| formula | case | method | remark | F binding energy relative to interstitial F 7.0 Å into a-InGaZnO4, positive if bound, EF at the VBM of a-InGaZnO4 [eV] |
|---|---|---|---|---|
| an O vacancy with added F near the interface of amorphous SiO2 on amorphous InGaZnO4 (model 2) | 3.2 Å into the amorphous InGaZnO4 from interface 1 | r²SCAN | one site in one model; a nearby site is lower; a lower state of another sort isn't counted; a lower structure may be missing; includes a wider rearrangement of the stack; not checked against measurements | 3.41 |